DFT results

When the neutral cadmium vacancy (V$_\text{Cd}$) in stannite copper cadmium germanium selenide (at the Cd-rich extreme) is calculated with r2SCAN, the unrelaxed formation energy is 2.00 eV and the change of net moment is 0.0 μB. When O$_\text{i}$ diffusion in bcc tantalum (space group Im-3m) is calculated with r2SCAN, the migration barrier (in all three dimensions) is 1.08 eV. When an interstitial hydrogen atom (H$_\text{i}$) in AgMoO$_6$P (space group P2$_1$/c) is calculated with HSE06 (remark: further charges may be stable), the transition level above valence band (+1/0) is 2.08 eV and the transition level below conduction band (+1/0) is 1.27 eV. We ran HSE06 on DyAsTe(102) surface (space group Pnma) (terminated by As over Te, from the bulk band edges) (remark: 4f levels left out) and found that its ionization energy is 5.19 eV. We ran r2SCAN+rVV10 with HSE06 band edges on the erbium vacancy (V$_\text{Er}$) in ZnErCsSe$_3$ (space group Cmcm) (remark: further charges may be stable) and found that its zero phonon line (electron capture at charge -2) is 1.43 eV, its relaxation energy (electron capture at charge -2) is 0.47 eV, its mean phonon energy (electron capture at charge -2) is 17 meV, its lower bound on the Huang Rhys factor (electron capture at charge -2) is 27.1, its classical barrier to nonradiative capture (electron capture at charge -2) is 0.48 eV and its emission peak if radiative (electron capture at charge -2) is 0.96 eV. Experiment gives Sb2Se3 (Pnma) an electron affinity of 4.15 eV. We ran r2SCAN+rVV10 on the (01-111) surface of rhombohedral Sb2Se3 (space group R-3m) (ending in Se (out of SbSe) over Sb (out of SbSe) and Se, from the bulk band edges) and found that its electron affinity is 4.50 eV. We ran r2SCAN on AlPt$_7$Ca$_2$P$_3$(101) surface (space group I-4m2) (terminated by Pt over P, Pt, Pt, Pt, P, Pt and P and, on the other side, terminated by Ca over Pt, Al, Pt, Ca and P) and found that its mean surface energy is 1.38 J/m² and its mean tensile surface stress averaged over directions is 1.5 N/m. We ran r2SCAN on the neutral indium vacancy (V$_\text{In}$) in InBiBa$_4$O$_8$ (space group Cmmm) (at the In-rich extreme) and found that its defect formation energy is 7.72 eV. We ran r2SCAN with HSE06 band edges on antisite selenium on the zinc sublattice (Se$_\text{Zn}$) in BeZnSe$_2$ (space group I-42d) and found that its zero phonon line (hole capture at charge -1) is 2.08 eV, its relaxation energy (hole capture at charge -1) is 0.87 eV, its mean phonon energy (hole capture at charge -1) is 19 meV, its lower bound on the Huang Rhys factor (hole capture at charge -1) is 45.0, its classical barrier to nonradiative capture (hole capture at charge -1) is 0.43 eV and its emission peak if radiative (hole capture at charge -1) is 1.21 eV. When a neutral O vacancy in ZnMoTeO6 (space group P21212) (site 4c at 0.22 0.67 0.11, O-rich) is calculated with r2SCAN+rVV10, the defect formation energy is 3.64 eV. When V$_5$MnO$_{12}$ (space group C2) is calculated with r2SCAN, the site moments (Mn) is 3.92 μB. When V$_\text{O}$ migration in ZrPdSr$_2$O$_6$ (space group P2$_1$/c) (ion charge: -2, path: the easiest) is calculated with r2SCAN on a learned potential's paths, the migration barrier is 0.99 eV. When a dilute Nb solute in η-AuSn4 (space group Ccce) is calculated with r2SCAN (remark: it replaces Au), the heat of solution at saturation is 0.86 eV, the change of volume is -1.4 Å³ per solute atom and the solute moment is 0.3 μB. We ran r2SCAN with HSE06 band edges on the iron vacancy (V$_\text{Fe}$) in niobium iron antimonide half-Heusler (remark: further charges may be stable) and found that its transition level above valence band (+2/+1) is 1.25 eV, its transition level below conduction band (+2/+1) is 0.01 eV, its transition level above valence band (+1/0) is 1.26 eV and its transition level below conduction band (+1/0) is 0.00 eV. When a fluorine–iron defect pair (F$_\text{i}$–Fe$_\text{Ga}$) in wurtzite gallium nitride (space group P6$_3$mc) is calculated with HSE06 (remark: Fe_Ga–F_i can rearrange into a lower defect; F_i can rearrange into a lower defect), the binding energy (positive if they attract) (Fe_Ga(0) + F_i(0) → Fe_Ga–F_i(0)) is 0.47 eV and the binding energy (positive if they attract) (Fe_Ga(0) + F_i(-1) → Fe_Ga–F_i(-1)) is 0.21 eV. When interstitial H in BaAl2Sb2O7 (space group R32) is calculated with r2SCAN with HSE06 band edges (remark: further charges may be stable), the transition level above valence band (+1/-1) is 3.13 eV and the transition level below conduction band (+1/-1) is 1.31 eV. When SnCdBr$_4$ (space group C2/m) is calculated with r2SCAN+rVV10, the exfoliation energy is 11.4 meV/Å², the exfoliation energy is 57 meV/atom and the exfoliation energy from a better stacking is 11.9 meV/Å². When Al on Hf's site next to Y on Zr's site in HfZrO4 (space group Pc) (an ordered alloy) is calculated with HSE06, the binding energy (positive if they attract) (Al_Hf(-1) + Y_Zr(-1) → Al_Hf–Y_Zr(-2)) is -0.02 eV. When a chlorine-for-oxygen substitution (Cl$_\text{O}$) in Sn$_3$TiO$_8$ (space group Immm) (Wyck. pos. 8m, x/a = 0.24, y/b = 0, z/c = 0.19) is calculated with HSE06 (remark: further charges may be stable), the transition level above valence band (+1/0) is 3.18 eV and the transition level below conduction band (+1/0) is 0.60 eV. We ran r2SCAN on Gd2S3-type yttrium oxide(100) surface (terminated by O over 2 O) and found that its outer atoms move out from slab middle (O) is -0.30 Å. When the selenium self-interstitial (Se$_\text{i}$) in Pt$_3$Ta$_2$Se$_8$ (space group Pbam) (under the most favorable growth conditions for the defect) is calculated with r2SCAN with HSE06 band edges (remark: further charges may be stable), the formation energy with Fermi level at valence band top (charge 0) is 1.61 eV, the formation energy with Fermi level at valence band top (charge -1) is 3.20 eV and the formation energy with Fermi level at valence band top (charge -2) is 4.61 eV. When a disordered solid solution of La$_{0.5}$Fe$_{0.5}$Pd$_3$ (space group Pm-3m) is calculated with r2SCAN, the mean sizes of spin moments in atomic spheres (Fe) is 3.66 μB and the mean sizes of spin moments in atomic spheres (Pd) is 0.14 μB. We ran HSE06 on the (010) surface of MgZnS2 (space group Pna21) (ending in MgZnS2 over MgZnS2, pattern: 1 of 2 that end so, from the bulk band edges) and found that its electron affinity is 2.98 eV. When a niobium-for-molybdenum substitution (Nb$_\text{Mo}$) in α-molybdenum trioxide is calculated with r2SCAN+rVV10 with HSE06 band edges (remark: further charges may be stable), the unpaired electrons (charge +3) is 0.00, the unpaired electrons (charge +2) is 1, the unpaired electrons (charge 0) is 1 and the unpaired electrons (charge -1) is 0.00.